Computed values

substitutional H on an O site in amorphous indium zinc oxide (In/Zn = 1/3), mean across sites / HISS (remark: a learned potential made the glass; not checked against measurements; only 10 of 21 sites gave a value; in r2SCAN it would probably ionise first at some sites) / lowest barrier for a single H hop between metal atoms, charge state +1: 1.53 eV
oxygen vacancy in amorphous indium–gallium–zinc oxide (In:Ga:Zn atomic ratio 1:1:4), mean across sites / r²SCAN (remark: a learned potential made the glass; not checked against measurements) / lowest single-hop vacancy migration barrier, charge +2: 0.59 eV
H_i in a-Ga-Zn-O (Ga:Zn = 1:2), mean over 3 sites with 2 Zn around the hydroxyl's O / HSE06 (remark: a learned potential made the glass; not checked against measurements) / minimum activation energy for a single proton jump to another O, charge state +1: 0.78 eV
H₂ as a molecular interstitial in a low-density model of amorphous InGaZnO₄ at 4.75 g/cm³, averaged over void-adjacent sites / DD-PBE0 (remark: a learned potential made the glass; not checked against measurements) / lowest reaction barrier for forming a metal–hydrogen bond and a hydroxyl from H₂ in a single step at charge 0: 0.40 eV
H_i in a-In-Ga-O (In:Ga = 1:2), averaged over 9 sites with the hydroxyl O coordinated by 1 In and 1 Ga / HSE06 (remark: a learned potential made the glass; not checked against measurements) / minimum activation energy for a single proton jump to another O, charge state +1: 0.85 eV
an O vacancy holding two H in amorphous In-Ga-Zn oxide (In:Ga:Zn = 5:1:3), mean over sites / HSE06 (relaxed in HSE06) (remark: a learned potential made the glass; not checked against measurements; a larger cell would probably lower r2SCAN's barrier at most sites) / lowest one-step barrier height ΔE‡ from a pair of M–H species to M–H plus hydroxyl (q = 0): 1.37 eV / lowest single-hop energy barrier to association of two cation-bound H atoms into H₂ at net charge 0: 1.13 eV
(H₂)_i in amorphous In–Ga–Zn–O (In:Ga:Zn = 1:2:1), averaged over void-adjacent sites / DD-PBE0 (remark: a learned potential made the glass; not checked against measurements) / lowest reaction barrier for forming a metal–hydrogen bond and a hydroxyl from H₂ in a single step at charge 0: 0.56 eV / barrier height of the easiest single hop of H₂ to a new site, charge state 0: 0.95 eV
H_i in a-In-Zn-O (In:Zn = 1:1), mean across sites / HSE06 (remark: a learned potential made the glass; not checked against measurements) / minimum activation energy for a single proton jump to another O, charge state +1: 0.71 eV